First-principles data

We ran strained cells' levels (r²SCAN, without spin-orbit coupling) on ordered Hg0.75Zn0.25S [P3_121, No. 152] and found that its hole deformation potential is 1.2 eV.